Relaxed structures from a DFT study of these cases, among others:
- a bilayer of PtSSe (S-Pt-Se from the bottom) on HfS2 in AbC AcB stacking; sites lettered from the bottom, anions in capitals, strained to a common lattice
- a bilayer of PtSSe (S-Pt-Se from the bottom) on HfS2 in AbC BaC stacking; sites lettered from the bottom, anions in capitals, strained to a common lattice
- a bilayer of PtSSe (S-Pt-Se from the bottom) on HfS2 midway between AbC AcB and AbC BaC stacking; sites lettered from the bottom, anions in capitals, strained to a common lattice
- a bilayer of PtSSe (S-Pt-Se from the bottom) on HfS2 in AbC CbA stacking; sites lettered from the bottom, anions in capitals, strained to a common lattice
- a bilayer of PtSSe (S-Pt-Se from the bottom) on HfS2 sliding from AbC AcB to AbC BaC stacking; sites lettered from the bottom, anions in capitals, strained to a common lattice
- a bilayer of PtSSe (S-Pt-Se from the bottom) on HfS2 with its upper layer shifted 1/6 of the cell's long diagonal from AbC CbA stacking; sites lettered from the bottom, anions in capitals, strained to a common lattice
- a bilayer of PtSSe (S-Pt-Se from the bottom) on HfS2 with its upper layer shifted 5/12 of the cell's long diagonal from AbC CbA stacking; sites lettered from the bottom, anions in capitals, strained to a common lattice
- a bilayer of PtSSe (S-Pt-Se from the bottom) on HfS2 with its upper layer shifted 7/12 of the cell's long diagonal from AbC CbA stacking; sites lettered from the bottom, anions in capitals, strained to a common lattice

They can include metastable forms, forms that only their symmetry keeps from distorting, and reference structures, such as a clean host or a free molecule. Many lattices were held, and may come from another functional.

A free-standing sheet (1 Hf, 1 Pt, 3 S and 1 Se atoms), relaxed in r2SCAN+rVV10:
6
Lattice="3.1321 -1.8083 0 3.1321 1.8083 0 0 0 23" pbc="T T F"
S 0 0 6.963
Hf 2.088 0 8.407
S 4.176 0 9.849
S 4.176 0 13.471
Pt 2.088 0 14.691
Se 0 0 16.037

A free-standing sheet (1 Hf, 1 Pt, 3 S and 1 Se atoms), relaxed in r2SCAN+rVV10 with the layers' lateral shift held:
6
Lattice="3.1321 -1.8083 0 3.1321 1.8083 0 0 0 23" pbc="T T F"
S 0.001 0 7.095
Hf 2.09 0 8.538
S 4.173 0 9.981
S 5.223 0 13.339
Pt 3.131 0 14.559
Se 1.042 0 15.905

A free-standing sheet (1 Hf, 1 Pt, 3 S and 1 Se atoms), relaxed in r2SCAN+rVV10:
6
Lattice="3.1321 -1.8083 0 3.1321 1.8083 0 0 0 23" pbc="T T F"
S 0 0 7.27
Hf 2.088 0 8.713
S 4.176 0 10.156
S 0 0 13.164
Pt 4.176 0 14.384
Se 2.088 0 15.73

A free-standing sheet (1 Hf, 1 Pt, 3 S and 1 Se atoms), relaxed in r2SCAN+rVV10 with the layers' lateral shift held:
6
Lattice="3.1321 -1.8083 0 3.1321 1.8083 0 0 0 23" pbc="T T F"
S 6.263 0 7.239
Hf 2.087 0 8.682
S 4.178 0 10.126
S 0.521 0 13.195
Pt 4.698 0 14.414
Se 2.611 0 15.761

A free-standing sheet (1 Hf, 1 Pt, 3 S and 1 Se atoms), relaxed in r2SCAN+rVV10 with the layers' lateral shift held:
6
Lattice="3.1321 -1.8083 0 3.1321 1.8083 0 0 0 23" pbc="T T F"
S 0 0 7.213
Hf 2.088 0 8.656
S 4.176 0 10.099
S 1.045 0 13.222
Pt 5.219 0 14.44
Se 3.132 0 15.787

A free-standing sheet (1 Hf, 1 Pt, 3 S and 1 Se atoms), relaxed in r2SCAN+rVV10 with the layers' lateral shift held:
6
Lattice="3.1321 -1.8083 0 3.1321 1.8083 0 0 0 23" pbc="T T F"
S 0 0 7.231
Hf 2.089 0 8.673
S 4.175 0 10.117
S 1.568 0 13.205
Pt 5.741 0 14.422
Se 3.654 0 15.77

A free-standing sheet (1 Hf, 1 Pt, 3 S and 1 Se atoms), relaxed in r2SCAN+rVV10:
6
Lattice="3.1321 -1.8083 0 3.1321 1.8083 0 0 0 23" pbc="T T F"
S 0 0 7.262
Hf 2.088 0 8.704
S 4.176 0 10.147
S 2.088 0 13.174
Pt 0 0 14.391
Se 4.176 0 15.739

A free-standing sheet (1 Hf, 1 Pt, 3 S and 1 Se atoms), relaxed in r2SCAN+rVV10 with the layers' lateral shift held:
6
Lattice="3.1321 -1.8083 0 3.1321 1.8083 0 0 0 23" pbc="T T F"
S 6.263 0 7.088
Hf 2.086 0 8.531
S 4.179 0 9.974
S 3.129 0 13.346
Pt 1.046 0 14.565
Se 5.221 0 15.912

A free-standing sheet (1 Hf, 1 Pt, 3 S and 1 Se atoms), relaxed in rev-vdW-DF2:
6
Lattice="3.1371 -1.8112 0 3.1371 1.8112 0 0 0 23" pbc="T T F"
S 0 0 6.989
Hf 2.091 0 8.442
S 4.183 0 9.893
S 4.183 0 13.419
Pt 2.091 0 14.647
Se 0 0 16.011

A free-standing sheet (1 Hf, 1 Pt, 3 S and 1 Se atoms), relaxed in rev-vdW-DF2 with the layers' lateral shift held:
6
Lattice="3.1371 -1.8112 0 3.1371 1.8112 0 0 0 23" pbc="T T F"
S 0.001 0 7.116
Hf 2.094 0 8.568
S 4.18 0 10.02
S 5.232 0 13.293
Pt 3.136 0 14.52
Se 1.044 0 15.884

A free-standing sheet (1 Hf, 1 Pt, 3 S and 1 Se atoms), relaxed in rev-vdW-DF2:
6
Lattice="3.1371 -1.8112 0 3.1371 1.8112 0 0 0 23" pbc="T T F"
S 0 0 7.284
Hf 2.091 0 8.735
S 4.183 0 10.19
S 0 0 13.124
Pt 4.183 0 14.352
Se 2.091 0 15.716

A free-standing sheet (1 Hf, 1 Pt, 3 S and 1 Se atoms), relaxed in rev-vdW-DF2 with the layers' lateral shift held:
6
Lattice="3.1371 -1.8112 0 3.1371 1.8112 0 0 0 23" pbc="T T F"
S 6.273 0 7.256
Hf 2.091 0 8.707
S 4.184 0 10.162
S 0.522 0 13.153
Pt 4.706 0 14.38
Se 2.615 0 15.744

A free-standing sheet (1 Hf, 1 Pt, 3 S and 1 Se atoms), relaxed in rev-vdW-DF2 with the layers' lateral shift held:
6
Lattice="3.1371 -1.8112 0 3.1371 1.8112 0 0 0 23" pbc="T T F"
S 0 0 7.232
Hf 2.092 0 8.683
S 4.183 0 10.137
S 1.046 0 13.177
Pt 5.228 0 14.404
Se 3.138 0 15.768

A free-standing sheet (1 Hf, 1 Pt, 3 S and 1 Se atoms), relaxed in rev-vdW-DF2 with the layers' lateral shift held:
6
Lattice="3.1371 -1.8112 0 3.1371 1.8112 0 0 0 23" pbc="T T F"
S 0 0 7.254
Hf 2.093 0 8.705
S 4.181 0 10.159
S 1.57 0 13.156
Pt 5.75 0 14.381
Se 3.66 0 15.746

A free-standing sheet (1 Hf, 1 Pt, 3 S and 1 Se atoms), relaxed in rev-vdW-DF2:
6
Lattice="3.1371 -1.8112 0 3.1371 1.8112 0 0 0 23" pbc="T T F"
S 0 0 7.285
Hf 2.091 0 8.736
S 4.183 0 10.19
S 2.091 0 13.126
Pt 0 0 14.349
Se 4.183 0 15.715

A free-standing sheet (1 Hf, 1 Pt, 3 S and 1 Se atoms), relaxed in rev-vdW-DF2 with the layers' lateral shift held:
6
Lattice="3.1371 -1.8112 0 3.1371 1.8112 0 0 0 23" pbc="T T F"
S 0 0 7.112
Hf 2.089 0 8.564
S 4.186 0 10.016
S 3.134 0 13.298
Pt 1.048 0 14.524
Se 5.23 0 15.888

A free-standing sheet (1 Hf, 1 Pt, 3 S and 1 Se atoms), relaxed in optB86b-vdW:
6
Lattice="3.1339 -1.8093 0 3.1339 1.8093 0 0 0 23" pbc="T T F"
S 0 0 6.986
Hf 2.089 0 8.44
S 4.178 0 9.893
S 4.178 0 13.42
Pt 2.089 0 14.649
Se 0 0 16.014

A free-standing sheet (1 Hf, 1 Pt, 3 S and 1 Se atoms), relaxed in optB86b-vdW with the layers' lateral shift held:
6
Lattice="3.1339 -1.8093 0 3.1339 1.8093 0 0 0 23" pbc="T T F"
S 0.001 0 7.111
Hf 2.092 0 8.564
S 4.175 0 10.018
S 5.226 0 13.295
Pt 3.132 0 14.524
Se 1.043 0 15.889

A free-standing sheet (1 Hf, 1 Pt, 3 S and 1 Se atoms), relaxed in optB86b-vdW:
6
Lattice="3.1339 -1.8093 0 3.1339 1.8093 0 0 0 23" pbc="T T F"
S 0 0 7.277
Hf 2.089 0 8.73
S 4.178 0 10.186
S 0 0 13.128
Pt 4.178 0 14.357
Se 2.089 0 15.723

A free-standing sheet (1 Hf, 1 Pt, 3 S and 1 Se atoms), relaxed in optB86b-vdW with the layers' lateral shift held:
6
Lattice="3.1339 -1.8093 0 3.1339 1.8093 0 0 0 23" pbc="T T F"
S 6.267 0 7.249
Hf 2.089 0 8.702
S 4.18 0 10.157
S 0.521 0 13.157
Pt 4.701 0 14.386
Se 2.613 0 15.752

A free-standing sheet (1 Hf, 1 Pt, 3 S and 1 Se atoms), relaxed in optB86b-vdW with the layers' lateral shift held:
6
Lattice="3.1339 -1.8093 0 3.1339 1.8093 0 0 0 23" pbc="T T F"
S 0 0 7.224
Hf 2.09 0 8.677
S 4.178 0 10.133
S 1.045 0 13.182
Pt 5.222 0 14.41
Se 3.134 0 15.776

A free-standing sheet (1 Hf, 1 Pt, 3 S and 1 Se atoms), relaxed in optB86b-vdW with the layers' lateral shift held:
6
Lattice="3.1339 -1.8093 0 3.1339 1.8093 0 0 0 23" pbc="T T F"
S 0 0 7.246
Hf 2.091 0 8.699
S 4.177 0 10.154
S 1.569 0 13.161
Pt 5.744 0 14.387
Se 3.656 0 15.754

A free-standing sheet (1 Hf, 1 Pt, 3 S and 1 Se atoms), relaxed in optB86b-vdW:
6
Lattice="3.1339 -1.8093 0 3.1339 1.8093 0 0 0 23" pbc="T T F"
S 0 0 7.277
Hf 2.089 0 8.729
S 4.178 0 10.185
S 2.089 0 13.131
Pt 0 0 14.356
Se 4.178 0 15.724

A free-standing sheet (1 Hf, 1 Pt, 3 S and 1 Se atoms), relaxed in optB86b-vdW with the layers' lateral shift held:
6
Lattice="3.1339 -1.8093 0 3.1339 1.8093 0 0 0 23" pbc="T T F"
S -0.001 0 7.106
Hf 2.086 0 8.56
S 4.182 0 10.013
S 3.131 0 13.3
Pt 1.046 0 14.528
Se 5.224 0 15.894

A free-standing sheet (1 Hf, 1 Pt, 3 S and 1 Se atoms), relaxed in LDA:
6
Lattice="3.1007 -1.7902 0 3.1007 1.7902 0 0 0 23" pbc="T T F"
S 0 0 7.075
Hf 2.067 0 8.511
S 4.134 0 9.947
S 4.134 0 13.389
Pt 2.067 0 14.587
Se 0 0 15.926

A free-standing sheet (1 Hf, 1 Pt, 3 S and 1 Se atoms), relaxed in LDA with the layers' lateral shift held:
6
Lattice="3.1007 -1.7902 0 3.1007 1.7902 0 0 0 23" pbc="T T F"
S 0 0 7.209
Hf 2.068 0 8.645
S 4.133 0 10.083
S 5.17 0 13.254
Pt 3.099 0 14.452
Se 1.033 0 15.791

A free-standing sheet (1 Hf, 1 Pt, 3 S and 1 Se atoms), relaxed in LDA:
6
Lattice="3.1007 -1.7902 0 3.1007 1.7902 0 0 0 23" pbc="T T F"
S 0 0 7.39
Hf 2.067 0 8.824
S 4.134 0 10.266
S 0 0 13.072
Pt 4.134 0 14.272
Se 2.067 0 15.611

A free-standing sheet (1 Hf, 1 Pt, 3 S and 1 Se atoms), relaxed in LDA with the layers' lateral shift held:
6
Lattice="3.1007 -1.7902 0 3.1007 1.7902 0 0 0 23" pbc="T T F"
S -0.001 0 7.361
Hf 2.067 0 8.795
S 4.135 0 10.236
S 0.516 0 13.101
Pt 4.651 0 14.301
Se 2.585 0 15.64

A free-standing sheet (1 Hf, 1 Pt, 3 S and 1 Se atoms), relaxed in LDA with the layers' lateral shift held:
6
Lattice="3.1007 -1.7902 0 3.1007 1.7902 0 0 0 23" pbc="T T F"
S 0 0 7.335
Hf 2.068 0 8.77
S 4.134 0 10.21
S 1.034 0 13.128
Pt 5.167 0 14.326
Se 3.101 0 15.665

A free-standing sheet (1 Hf, 1 Pt, 3 S and 1 Se atoms), relaxed in LDA with the layers' lateral shift held:
6
Lattice="3.1007 -1.7902 0 3.1007 1.7902 0 0 0 23" pbc="T T F"
S 0 0 7.36
Hf 2.069 0 8.793
S 4.133 0 10.234
S 1.552 0 13.105
Pt 5.683 0 14.301
Se 3.618 0 15.641

A free-standing sheet (1 Hf, 1 Pt, 3 S and 1 Se atoms), relaxed in LDA:
6
Lattice="3.1007 -1.7902 0 3.1007 1.7902 0 0 0 23" pbc="T T F"
S 0 0 7.395
Hf 2.067 0 8.828
S 4.134 0 10.269
S 2.067 0 13.07
Pt 0 0 14.265
Se 4.134 0 15.606

A free-standing sheet (1 Hf, 1 Pt, 3 S and 1 Se atoms), relaxed in LDA with the layers' lateral shift held:
6
Lattice="3.1007 -1.7902 0 3.1007 1.7902 0 0 0 23" pbc="T T F"
S 0 0 7.203
Hf 2.066 0 8.638
S 4.136 0 10.075
S 3.099 0 13.261
Pt 1.035 0 14.459
Se 5.168 0 15.798

A free-standing sheet (1 Hf, 1 Pt, 3 S and 1 Se atoms), relaxed in r2SCAN+rVV10 with the layers' lateral shift held:
6
Lattice="3.1321 -1.8083 0 3.1321 1.8083 0 0 0 23" pbc="T T F"
S 3.132 1.807 7.161
Hf 2.088 -0.002 8.604
S 4.176 0.003 10.047
S 1.044 0.449 13.274
Pt 5.22 0.454 14.493
Se 3.132 0.454 15.839
